Simulation summary

When CaPdAlSi2 (space group I-4m2) is calculated with LDA, the volume per atom is 16.8 Å^3/atom.